Crystal; Symmetry; Case; Method; Remark; Result
non-crystalline In-Ga oxide of metal composition In:Ga = 3:1; -; "O atom (bonded to 4 In; to 3 In without the defect; 3.98 Å from the defect) at an O vacancy (charge +2; the missing O was bonded to 4 In; nearest metals In at 2.0 Å, In at 2.2 Å, In at 2.3 Å, In at 3.0 Å and Ga at 3.2 Å)"; LAK on r²SCAN geometries; "such values missed their lab check; a learned potential made the glass"; C_Q(¹⁷O) 3.43 MHz
In2O3 (Ia-3) with Sn on 1.56% of the In sites (4.8×10²⁰ cm⁻³); -; periodic array of neutral dopants, site beside 6 O, at the undoped r2SCAN lattice, a competing form, moved to the site beside 6 O, site symmetry 2; r²SCAN; not checked against measurements; "energy relative to the preferred form with site symmetry -3 0.070 eV; average bond length around Sn 2.104 Å; minimum nearest-neighbour distance of Sn 2.063 Å; longest Sn nearest-neighbor bond length 2.144 Å; displacement of the Sn atom from its ideal lattice site 0.01 Å"
amorphous Al2O3 with 7.2 OH per nm²; -; "bis(ethylcyclopentadienyl)ruthenium adsorbed on a full inhibitor layer of bis(dimethylamino)dimethylsilane (bound by SiMe2(NMe2)2 + H* → SiC4H12N* + C2H7N; 1.8 per nm²), less one molecule per cell,, 1.11 nm² cell, gas at 10 Pa"; transition-state theory on optB88-vdW//r²SCAN+rVV10; "not checked against measurements; one patch of a glass that a learned potential made; the slab has a lower form; with estimated vibrations"; log10 of the equilibrium site occupancy (fraction of sites) by the intact molecule at 250 °C, neglecting reactions -1.4
rutile GeO2; P42/mnm; Al on Ge's site next to interstitial H, in its lowest form at each charge; DD-r²SCAN; not checked against measurements; "V_rel (q = 0) 2.1 Å³; strain derivative of the formation energy in charge state 0 under tensile biaxial strain in the (001) plane -68 meV/%; rate of change of the formation energy with uniaxial-stress tensile strain along [100], q = 0, lowest value over orientations -54 meV/%; rate of change of the formation energy with uniaxial-stress tensile strain along [100], q = 0, highest value over orientations 19 meV/%"
the reaction Rh(EtCp)(CO)2(g) + 5/4 O2(g) → Rh(s) + cyclo[C(CHCH3)CHCHCHCH](g) + 2 CO2(g) + 1/2 H2O(g); -; -; rev-vdW-DF2; this method missed its lab check, putting depositions too far uphill; "reaction energy (electronic) -5.06 eV; free energy change of the reaction at 200 °C, 1 bar of each gas -5.81 eV; free energy change of the reaction at 300 °C, 1 bar of each gas -5.96 eV; free energy change of the reaction at 400 °C, 1 bar of each gas -6.11 eV"
asymmetric 10.9° tilt grain boundary about [0001], (1 -2 1 0)/(1 -3 2 0) in hcp Ru; -; -; r²SCAN; "not checked against measurements; a lower structure may exist"; GB energy 1.56 J m⁻²
Si(001)-(2×1):H surface, apart from the reacting sites; -; "reaction Ge2H6(g) → GeH3* + GeH3* (dissociative adsorption; GeH3 goes to the Si atom and GeH3 to the Sb atom) at the two atoms of one dimer (bare Si and bare Sb), 2.36 nm² cell"; r²SCAN+rVV10; "this method missed its lab check on barriers; a lower path may exist; other bonds change too; the surface rearranged as it relaxed"; "energy barrier measured from the start of the path 0.54 eV; E_TS relative to separated reactants 0.21 eV; reverse reaction barrier 0.66 eV; overall barrier height, largest energy difference between any state and a later, higher one 0.54 eV"
gaseous SnCl2(OiPr); -; name: dichloro(isopropoxo)tin; ωB97M-V//ωB97X-D3(BJ); -; "Sn 5s character of the orbital vacated on vertical ionization 27 %; Cl 3p character of the orbital vacated on vertical ionization 27 %; Sn 5p character of the orbital vacated on vertical ionization 23 %; O 2p character of the orbital vacated on vertical ionization 15 %; ionized-orbital character not attributable to occupied free-atom shells (vertical ionization) 4 %; RMS radius of the vertically ionized orbital 2.1 Å"